We ran GGA-PBEsol on Al at the Σ7 (111) twist grain boundary in fcc Cu (segregant areal density 0.86 nm^-2) (remark: the same calculation in r2SCAN missed its lab check) and found that its solute segregation energy from its most stable site in bulk Cu to the most favourable segregation site (negative for exothermic segregation) is -0.08 eV.